Computed values

1. sinoite (N2OSi2), nitrogen-site carbon (C_{N}), in its lowest form at each charge: DD-r2SCAN (remark: the supercell may bias an open shell's anisotropy; not checked against measurements) lowest eigenvalue of the elastic dipole tensor in charge state 0 (positive for lattice expansion) 2.2 eV, median of the three elastic dipole tensor eigenvalues for the defect with charge 0 (positive when the crystal tends to expand) 4.8 eV, highest principal component of the elastic dipole tensor, P_max (charge state 0, positive for expansion of the host) 6.6 eV
2. low-density amorphous structure of InGaZnO4 at 5.53 grams per cubic centimetre, Ga atom (bonded to 4 O; to 5 O without the defect; 2.54 Å from the defect) at an O vacancy (charge 0; the missing O was bonded to 1 In, 2 Ga and 1 Zn; nearest metals Ga at 1.7 Å, Zn at 1.8 Å, In at 2.4 Å, Ga at 2.5 Å and Ga at 3.4 Å): LAK on r2SCAN geometries (remark: such values missed their lab check; a learned potential made the glass) ⁷¹Ga C_Q 4.0 MHz
3. Ga-doped anatase TiO2 with 4 Ga substituting for Ti and 2 oxygen vacancies per 8 formula units, lowest arrangement found, stress-free, space group P1, the ideal anatase cell's axes a ≤ b, single domain at 0 K and fixed strain: DFT (LDA) (remark: the same calculation in r2SCAN+rVV10 missed its lab check; the anatase cell is probably only metastable; the anatase cell is partly reconstructed) differential permittivity along b averaged over fields from −1 to +1 MV/cm 21.8, electric-field-induced polarisation at 1 MV/cm along the stiffer of +b and −b 1.84 μC/cm2, stored energy density at 1 MV/cm along the b axis for the stiffer field polarity 0.92 J/cm³, induced polarization ΔP at E = 1 MV/cm in the more polarizable sense of b 1.85 μC/cm2, stored energy density at 1 MV/cm along the b axis for the softer field polarity 0.93 J/cm³
4. amorphous indium gallium oxide (In:Ga = 2:1 in atomic ratio) with interstitial oxygen, at a site where it rests at charge 0 as a peroxide ion, with O bonded to In at 2.14 Å, In at 2.15 Å, and O bonded to In at 2.27 Å, In at 2.28 Å, In at 2.63 Å: DFT (r2SCAN) (remark: a learned potential made the glass; not checked against measurements, and a related check on crystals missed; a single hole may be bound too weakly; one site in one model; a lower form of another sort isn't counted) transition level ε(−/2−) measured down from the CBM 0.89 eV, transition level ε(−/2−) measured from the VBM 0.34 eV